Computed values

Calculations on Y2CoRh3B4C2 (space group C222) with SevenNet-0 (machine-learned potential) yield a shear modulus (VRH average) of 35.38 GPa, an isotropic Young's modulus in the Voigt–Reuss–Hill (VRH) scheme of 100.2 GPa, a frequency of the highest optical mode at Γ in the computed cell of 1317 cm-1, an energy of mixing ΔE_mix (reference states: YRh2B2C and YCo2B2C, both in space group I4/mmm) of 15.20 meV per atom, a Poisson's ratio (Voigt–Reuss–Hill average) of 0.415 and a vL (polycrystal) of 5.894 km s⁻¹.
With PET-OMat-S (machine-learned potential), we obtain for Ni2Cu7 (space group P-62m) a shear modulus (VRH average) of 40.49 GPa, an isotropic Young's modulus in the Voigt–Reuss–Hill (VRH) scheme of 111.7 GPa, an elastic stiffness c11 of 249.6 GPa, an elastic stiffness c12 of 125.8 GPa, an elastic stiffness c13 of 92.94 GPa and an elastic stiffness c33 of 267.0 GPa.
Calculations on MgNiO3 (space group R-3) with DFT (PBEsol) yield a shear modulus (VRH average) of 89.98 GPa, an isotropic Young's modulus in the Voigt–Reuss–Hill (VRH) scheme of 231.4 GPa, an elastic stiffness c11 of 317.8 GPa, an elastic stiffness c12 of 138.3 GPa, an elastic stiffness c13 of 115.9 GPa and an elastic stiffness c33 of 259.0 GPa.
With PET-OMAD-S (machine-learned potential), we obtain for Ca2MoO5 (space group C2) a shear modulus (VRH average) of 29.73 GPa, an isotropic Young's modulus in the Voigt–Reuss–Hill (VRH) scheme of 79.22 GPa, a Poisson's ratio (Voigt–Reuss–Hill average) of 0.332, a vL (polycrystal) of 5.740 km s⁻¹, an aggregate shear-wave velocity VS of 2.876 km s⁻¹ and a Debye temperature from elastic constants of 391.3 K.